Simulation summary

Within DFT-r2SCAN, the Ni_B defect in zincblende boron nitride is found to have a Ni site-projected magnetic moment inside the PAW augmentation sphere, defect charge +1 of 1.20 μ_B, a Ni site-projected magnetic moment inside the PAW augmentation sphere, defect charge 0 of 1.70 μ_B, a Ni site-projected magnetic moment inside the PAW augmentation sphere, defect charge -1 of 1.38 μ_B and a Ni site-projected magnetic moment inside the PAW augmentation sphere, defect charge -2 of 0.79 μ_B.